First-principles data

According to DFT-r2SCAN, MgNb3Ru4 (I4/mmm) has a shear modulus of 100 GPa and a Young's modulus of 261 GPa.
At the r2SCAN+U+rVV10 level, the (11-20) surface of Mn2CrSbO6 (R3) (remark: from the mean of two faces 0.4 eV apart) shows a semilocal ionisation energy of 6.11 eV and a semilocal electron affinity of 3.96 eV.